Ca$_2$NI (P6$_3$/mmc), neutral nitrogen monovacancy, 32-atom host supercell by r2SCAN => average outward breathing displacement of the defect's nearest neighbours 0.143 Å, maximum host-atom displacement 0.144 Å
TaS$_2$H (R3m), neutral tantalum monovacancy, 28-atom host supercell by r2SCAN+D3(BJ) => average outward breathing displacement of the defect's nearest neighbours -0.127 Å, maximum host-atom displacement 0.128 Å
SrLa$_2$AlO (P4/mmm), neutral strontium antisite on the aluminum site, 30-atom host supercell by r2SCAN => average outward breathing displacement of the defect's nearest neighbours 0.110 Å, maximum host-atom displacement 0.131 Å
RbTlBr3 (R-3), neutral Tl vacancy (site 2 of 2), 40-atom cell by r2SCAN => average outward breathing displacement of the defect's nearest neighbours -0.154 Å, maximum host-atom displacement 0.638 Å
MnFeAl12 (Amm2), neutral Al vacancy (next to 9 Al and 2 Mn), 28-atom cell by r2SCAN (remark: doubtful) => average outward breathing displacement of the defect's nearest neighbours -0.019 Å, maximum host-atom displacement 0.094 Å
In$_3$Ga$_4$PAs$_6$ (R3m), neutral gallium antisite on the indium site (site 1 of 3), 42-atom host supercell by r2SCAN => average outward breathing displacement of the defect's nearest neighbours -0.141 Å, maximum host-atom displacement 0.156 Å
SrAgVO$_4$ (P2$_1$/m), neutral silver monovacancy, 28-atom host supercell by PBEsol => average outward breathing displacement of the defect's nearest neighbours 0.221 Å, maximum host-atom displacement 0.408 Å
Ga$_2$AlB$_5$N$_8$ (Pm), neutral boron monovacancy (site 2 of 5), 32-atom host supercell by r2SCAN => average outward breathing displacement of the defect's nearest neighbours 0.250 Å, maximum host-atom displacement 0.353 Å
SrMg$_2$YAu$_4$ (R-3m), neutral magnesium monovacancy, 32-atom host supercell by r2SCAN => average outward breathing displacement of the defect's nearest neighbours -0.018 Å
Ta$_2$TiC$_3$ (Pmmm), neutral titanium antisite on the tantalum site (site 2 of 3), 48-atom host supercell by r2SCAN => average outward breathing displacement of the defect's nearest neighbours -0.011 Å, maximum host-atom displacement 0.019 Å
MnFeGa$_2$ (P4/mmm), neutral gallium antisite on the manganese site, 32-atom host supercell by r2SCAN => average outward breathing displacement of the defect's nearest neighbours 0.008 Å, maximum host-atom displacement 0.095 Å
K$_3$Mn$_2$O$_8$ (R-3m), neutral manganese monovacancy, 26-atom host supercell by r2SCAN => average outward breathing displacement of the defect's nearest neighbours -0.331 Å, maximum host-atom displacement 0.442 Å
Sr$_2$Fe$_3$O$_3$S$_2$ (Pbam), neutral strontium monovacancy, 40-atom host supercell by PBEsol => average outward breathing displacement of the defect's nearest neighbours 0.109 Å, maximum host-atom displacement 0.200 Å
La$_2$Pt$_4$Zn$_3$Al (P-4m2), neutral zinc monovacancy (5-fold site), 30-atom host supercell by r2SCAN => average outward breathing displacement of the defect's nearest neighbours -0.129 Å, maximum host-atom displacement 0.188 Å
RuRhAl12 (Amm2), neutral Rh vacancy, 56-atom cell by r2SCAN => average outward breathing displacement of the defect's nearest neighbours -0.062 Å, maximum host-atom displacement 0.357 Å
YAg7Al5 (C2), neutral Ag-on-Al antisite (site 2 of 3), 26-atom cell by r2SCAN => average outward breathing displacement of the defect's nearest neighbours 0.038 Å, maximum host-atom displacement 0.145 Å